{"formula": "BeSO4", "sg": "P-43n, no. 218", "xc": "r²SCAN+rVV10", "ΔHf [eV/atom]": -1.99, "experiment": "BeSO4 (α, I-4): formation enthalpy = -288.05 kcal/mol (298 K)"}
{"formula": "KBSe2", "sg": "C2/c, no. 15", "xc": "r²SCAN+rVV10", "magnetization M [μB/atom]": 0.00}
{"formula": "TlAlO2", "sg": "R32", "case": "Tl vacancy", "xc": "the study of a defect (r²SCAN, against HSE06's band edges, with one trapped carrier's self-interaction removed)", "defect formation energy at mid-gap under the most favorable growth conditions [eV]": -0.21}
{"formula": "SrBi2S4", "sg": "Pnma, no. 62", "xc": "r²SCAN+rVV10", "ΔHf [eV/atom]": -1.05}
{"formula": "CoCu2Be2", "sg": "I4/mmm, no. 139", "xc": "PBEsol", "logarithmically averaged phonon energy ħω_log [meV]": 28.9, "λep⟨(ħω)²⟩ [meV²]": 249}
{"formula": "Li3AuSe2", "sg": "R-3c, no. 167", "xc": "HSE06", "computed smallest direct gap [eV]": 3.23}
{"formula": "BaZrB2O6", "sg": "Pmn21, no. 31", "xc": "r2SCAN", "remark": "without LO-TO splitting", "top zone-centre optical mode [cm^-1]": 1452}
{"formula": "Dy2MgSi2", "sg": "P4/mbm, no. 127", "xc": "r2SCAN", "ΔHf [eV/atom]": -0.79}
{"formula": "ordered HfSe0.4S2.6", "sg": "P21/m, no. 11", "xc": "HSE06+D3", "volume [Å3/atom]": 19.8}
{"formula": "Ruddlesden-Popper Ba2SnO4", "sg": "I4/mmm, no. 139", "xc": "HSE06", "computed smallest direct gap [eV]": 4.72, "computed Eg^SOC [eV]": 4.37}
{"formula": "Mg2GeO4", "sg": "Imma", "xc": "HSE06", "magnetization M [μB/atom]": 0.00}
{"formula": "HgZn2F6", "sg": "P-31m", "xc": "HSE06", "computed Eg [eV]": 4.06}
{"formula": "TlIn5S8", "sg": "C2/m, no. 12", "xc": "r2SCAN", "high-frequency dielectric constant ε∞": 7.09}
{"formula": "Li3Sn", "sg": "R-3m", "xc": "r2SCAN", "volume [Å3/atom]": 17.9}
{"formula": "Al2WO6", "sg": "P-31m", "xc": "an independent-particle absorption spectrum (r²SCAN+rVV10, shifted to G0W0's gap)", "computed energy of the absorption threshold above the fundamental gap [eV]": 0.45}
{"formula": "YPdBe3", "sg": "I4mm, no. 107", "xc": "PBEsol", "magnetization M [μB/atom]": 0.00}
{"formula": "KNaAl2Se4", "sg": "I422, no. 97", "xc": "r²SCAN+rVV10, under hydrostatic pressure", "B (hydrostatic compression) [GPa]": 31}
{"formula": "BaMg4Hg5", "sg": "R-3m", "xc": "r²SCAN+rVV10", "volume [Å3/atom]": 24.1}
{"formula": "RuSbTe", "sg": "P21/c, no. 14", "case": "temperature: 300", "xc": "Boltzmann equation in PET-MAD, on a structure that the potential relaxed and DFT didn't", "fractional contribution of the wave-like channel to κph at T = 300 K from the BTE using a machine-learning potential (MLP) [%]": 1, "relative contribution of four-phonon processes to the scattering of heat-carrying modes at 300 K, from the Boltzmann transport equation with a machine-learned potential [%]": 4, "phonon MFP at 50% of cumulative κL at 300 K from the Boltzmann transport equation with an MLIP [nm]": 80.5}
{"formula": "chalcopyrite ZnGeN2", "xc": "a calculation of effective masses (r²SCAN on HSE06's structure, without spin-orbit coupling)", "lowest hole effective mass in any crystal direction [mₑ]": 0.62, "largest principal effective mass of holes [mₑ]": 1.08, "vertical energy spacing from the valence band edge to the next band below [eV]": 0.17, "closest approach in energy of the next band to the lowest conduction band in the vicinity of the CBM [eV]": 1.55, "smallest separation ΔE_min to the next band for near-edge hole states [eV]": 0.09}
{"formula": "Li7Ba2Zn", "sg": "I4/mmm, no. 139", "xc": "r2SCAN", "ΔHf [eV/atom]": -0.01}
{"formula": "Ga4Ge3O12", "sg": "C2/m, no. 12", "xc": "r2SCAN", "mass density [g/cm3]": 5.89, "E_hull (compound itself excluded from the hull) [meV per atom]": 11, "cohesive energy per atom [eV/atom]": 4.95}
{"formula": "C15 Laves phase BaPt2", "case": "wavelength: 633, thickness: 10", "xc": "PBEsol, from the optical spectrum", "free-carrier plasma energy [eV]": 3.73}
{"formula": "NaBa2NH2", "sg": "P-3m1, no. 164", "xc": "r²SCAN+rVV10", "magnetization M [μB/atom]": 0.00}